With r2SCAN+rVV10, we obtain for the band of the antisymmetric C-H stretch of CH3 bonded to Si (2 modes per cell) at the reacting site after the step SiH3CH3(g) → SiH2CH3* + H* (at two bonded surface atoms (bare Si and bare Si)) on H/Si(110) (H-capped everywhere but the reacting site) (slab model with a cell area of 1.3 nm²) (remark: not checked against measurements; the product may have lower forms) a surface-normal component of the infrared intensity per cell of 2.4 km/mol.
With GGA-PBEsol, we obtain for the band of the O-H stretch of hydrogen-bonded OH bonded to Si (one mode per cell) at the reacting site after the step O-H* + SiMe3Cl → O-SiMe2Cl* + CH4 on amorphous SiO2 slab bearing 4.1 OH per square nanometer of surface (slab model with a cell area of 1.5 nm²) (remark: not checked against measurements; one small patch, and a learned potential made the glass; the product may have lower forms; rough, from few k-points) an in-plane infrared intensity Ix + Iy per cell of 1600 km/mol.